DFT results

Calculations on alpha-AsS with r2SCAN+D3(BJ) yield a d_min(As–any atom) of 2.236 angstrom.